m-HfO<sub>2</sub>, Sc<sub>Hf</sub>–Sn<sub>Hf</sub>, charge -1, atom: Sc with 7 O at 2.06 to 2.33 Å, part of the defect / DFT (r2SCAN) / ground-state q<sub>Bader</sub>(Sc) 2.11 e
hydroxylated (101) face of α-cristobalite SiO<sub>2</sub> with 4.9 OH nm⁻² present as single silanols, band of the symmetric C-H stretch of CH3 bonded to N (6 modes per cell) at the reacting site after the step B-O-H* + Hf(NMe2)4 → B-O-Hf(NMe2)3* + HNMe2 (earlier: BCl3 binds at O-H and loses Cl as HCl, then H2O replaces the grafted group's Cl with OH, releasing HCl (twice)), A<sub>cell</sub> = 1.6 nm² / r²SCAN+rVV10 (remark: such values missed their lab check in r2SCAN+rVV10; the product may have lower forms) / intensity-weighted band centre (harmonic) 2939 cm⁻¹ / Morse-corrected vibrational frequency 2810 cm⁻¹ / harmonic frequency ω of the deuterated analog (D for H) 2112 cm⁻¹